a-SiO2 slab with 4.1 surface OH per nm², bis(cyclopentadienyl)dihydridomolybdenum adsorbed, supercell area of 1.45 nm² by HSE06-D3(BJ)//r2SCAN+rVV10 (remark: not checked against measurements; one patch of a glass that a learned potential made; the slab has a lower form) => energy of molecular adsorption, with negative values meaning bound -1.36 eV
a-Si3N4 slab terminated by NH2 (4.3 nm⁻²) and NH (4.3 nm⁻²), bis(ethylcyclopentadienyl)ruthenium adsorbed on a full inhibitor layer of butanoic acid (bound by nPrCOOH + NH2* → C4H7O2* + NH3; 4.3 per nm²), less one molecule per cell,, supercell area of 1.16 nm² by rev-vdW-DF2//r2SCAN+rVV10 (remark: not checked against measurements; one patch of a glass that a learned potential made; the slab has a lower form) => energy of molecular adsorption, with negative values meaning bound -0.68 eV
clean (0001) facet of Ru, tricarbonyl(1,3-cyclohexadiene)ruthenium adsorbed on a full inhibitor layer of trimethoxy(propyl)silane (bound by Si(nPr)(OMe)3 → SiC6H15O3* + ½ H2; 1.9 per nm²), less one molecule per cell,, supercell area of 1.57 nm² by rev-vdW-DF2//r2SCAN+rVV10 (remark: not checked against measurements) => energy of molecular adsorption, with negative values meaning bound -0.93 eV